Calculated properties

r2SCAN+rVV10 gives FeBSe3 (C2/m) a formation energy of -0.2 eV/atom.

HSE06 gives SrNi6Al6TiO18 (R-3) a formation energy of -2.5 eV/atom.

r²SCAN gives Be3As4Se (P-4m2) a volume of 18 Å³/atom.

r2SCAN+U gives Cu4FeGa3Rh2O11 (P3m1) a largest atomic moment of 4.00 μB and a lead of parallel spins over the best other order of -9 meV per magnetic atom.

r²SCAN gives Nb2V5Cu3 (Pmm2) a density of 7.52 g/cm³, an energy above competing phases of 43 meV/atom and a states at Fermi level of 1.03 per eV per atom.

rev-vdW-DF2 predicts that Ga2Sb2S (R-3m) has a net magnetic moment of 0.0 μB/atom.

r2SCAN+U+rVV10 predicts that 3R-copper indium oxide has a bulk modulus of 142 GPa.

r2SCAN+rVV10 predicts that GeS3 (P1) has a density of 2.72 g/cm³, an energy above competing phases of 29 meV/atom and a cohesive energy of 3.59 eV/atom. When GeS3 (amorphous) is measured, the density is 2.5 g/cm³.

r2SCAN+U predicts that La7Ti4OsO21 (P-3c1) has a largest atomic moment of 1.32 μB, a magnetisation of 0.00 T and a lead of parallel spins over the best other order of -19 meV per magnetic atom.

r²SCAN gives La2Cr2B3 (Cm) a volume of 18 Å³/atom.

r²SCAN gives cubic NaWO3 (along: 1 0 0) an ideal tensile strength along a cube axis of 35.7 GPa and a tensile strain at the peak stress of 20 %.

r2SCAN+DMFT at 600 K with a fixed double counting, paramagnetic gives Ni2Pd4Cu3 (I4/mmm) (double counting: fixed, bands: r2scan, kelvin: 600) a paramagnet's gap by DMFT of 0.0 eV.